Calculated properties

[DFT-PBEsol] La4O12Ti3 [#148], sheared by +1.8% between the [11-20] and [1-100] axes: average electron effective mass = 1.54 m_e
[mBJ] MgS [P3m1]: calculated band gap E_g = 5.06 eV